DFT results

According to r²SCAN, ZrRhPdAu (Pmmm) has a lattice parameter a of 3.832 Å, a cell length b of 4.014 Å and a c-axis lattice parameter of 4.233 Å.
According to GGA-PBEsol, V2TaSi6 (C222) has a lowest optical-branch frequency at the BZ center (negative for an imaginary mode) of 134.9 cm⁻¹.
At the HSE03 level, the (100) facet of WRuO5 (Pmma) (3.8 Å film) (remark: doubtful: it includes the strain energy of another functional's geometry) shows a surface energy of 0.67 J m-2.
At the HSE level, the (10-10) facet of Cd3SSe2 (P6_3mc) (7.3 Å film) shows an ionisation energy of 6.26 eV.